In-Zn-O in the amorphous phase (In:Zn at. ratio 1:2), O atom (bonded to 1 In and 3 Zn; 2.98 Å from the defect) at an O vacancy holding one H (charge -1; as H on metal; the missing O was bonded to 2 In and 2 Zn; nearest metals In at 1.9 Å, Zn at 2.1 Å, Zn at 2.1 Å, In at 2.2 Å and Zn at 3.5 Å) by LAK on r2SCAN geometries (remark: such values missed their lab check; a learned potential made the glass; it may ionize in a larger cell; metals trap two of the electrons, and in HSE06 such forms are almost never as stable as charge +1; the sign means little, as η is near 1) → ¹⁷O C_Q -1.61 MHz
amorphous In-Ga oxide (In:Ga = 2:1), O atom (bonded to 3 Ga; to 1 In and 3 Ga without the defect; 2.64 Å from the defect) at an O vacancy with one H 4.1 Å away (charge -1; as H on metal; the missing O was bonded to 1 In and 2 Ga; the metals nearest to the vacant site are In at 1.6 Å, In at 1.6 Å, In at 2.9 Å, In at 3.2 Å and Ga at 3.5 Å) by r2SCAN meta-GGA (remark: such values missed their lab check; a learned potential made the glass; metals trap two of the electrons, and in HSE06 such forms are almost never as stable as charge +1) → ¹⁷O C_Q 3.40 MHz, asymmetry parameter of the nuclear quadrupole interaction 0.23
amorphous InGaZnO_x (In/Ga/Zn molar ratio 5/1/6), O atom (bonded to 2 In and 2 Ga at 1.87 to 2.40 Å), melt-quench model no. 6, without defects by LAK on r2SCAN geometries (remark: such values missed their lab check; a learned potential made the glass) → ¹⁷O C_Q 2.92 MHz
amorphous InGaZnO_x (In/Ga/Zn molar ratio 2/3/1), O atom (bonded to 3 In and 1 Ga; 2.85 Å from the defect) at an O vacancy holding one H (charge -1; as H on metal; the missing O was bonded to 2 In and 2 Ga; nearest metals In at 1.6 Å, In at 2.1 Å, Ga at 2.2 Å, Ga at 2.3 Å and Zn at 3.4 Å) by r2SCAN meta-GGA (remark: such values missed their lab check; a learned potential made the glass; metals trap two of the electrons, and in HSE06 such forms are almost never as stable as charge +1) → ¹⁷O C_Q 1.41 MHz, asymmetry parameter of the nuclear quadrupole interaction 0.40